Simulation summary

PET-OMAD-S (machine-learned potential) run on V2Pd (space group Cmcm) finished: E_f = -0.13 eV atom⁻¹